DFT results

Task: estimate the r²SCAN result for NiFe2 (I4/mmm) (started as I4/mmm).
Answer: near-Fermi-level density of states (DOS, window half-width ≈ 0.2 eV) 0.689 states/eV per atom, Fermi-surface average of vF 4.206 10⁵ m/s, spin polarization near EF -58.55 % and maximum site-projected spin moment 2.848 Bohr magnetons

Q: What does PBE give for TlNi2S2 (I4/mmm)?
A: The near-Fermi-level density of states (DOS, window half-width ≈ 0.2 eV) is 0.958 states/eV per atom, the intraband plasma frequency ωp (isotropic average) is 3.826 eV, the unscreened plasma energy in the basal plane is 4.396 eV, the c-axis Drude plasma frequency is 2.293 eV, the directionally averaged resistivity–mean free path product is 11.58 10⁻¹⁶ Ω m² and the in-plane ρλ product is 8.936 10⁻¹⁶ Ω m².

Task: estimate the rev-vdW-DF2 result for MnCrCl3Br3 (R3).
Answer: near-Fermi-level density of states (DOS, window half-width ≈ 0.2 eV) 0.646 states/eV per atom, spin polarization near EF 99.95 % and maximum site-projected spin moment 3.643 Bohr magnetons

Task: estimate the PBEsol result for Ni3PtGeSi3 (Pm) (-1% uniaxial strain along [100]).
Answer: near-Fermi-level density of states (DOS, window half-width ≈ 0.2 eV) 0.285 states/eV per atom, E_strain 0.823 meV/atom and stress along the uniaxial loading direction (positive for tension) -1.951 GPa

Task: estimate the SCAN result for NiMn3 (Pm-3m) (remark: doubtful).
Answer: near-Fermi-level density of states (DOS, window half-width ≈ 0.2 eV) 1.118 states/eV per atom and Fermi-surface average of vF 3.066 10⁵ m/s

Task: estimate the LDA+SOC result for ZrTe2 (P-3m1) (-2% biaxial strain in the (0001) plane).
Answer: near-Fermi-level density of states (DOS, window half-width ≈ 0.2 eV) 0.402 states/eV per atom and Fermi-surface average of vF 5.159 10⁵ m/s

Q: What does vdW-DF-cx+U give for Ca2AuAgSb4 (P-4m2)?
A: The near-Fermi-level density of states (DOS, window half-width ≈ 0.2 eV) is 0.471 states/eV per atom.

Task: estimate the r²SCAN result for AuAg3Mg4 (Im-3m) (-2.25% biaxial strain in the (001) plane, other dimensions held).
Answer: near-Fermi-level density of states (DOS, window half-width ≈ 0.2 eV) 0.271 states/eV per atom and mean biaxial stress (tension positive) -4.250 GPa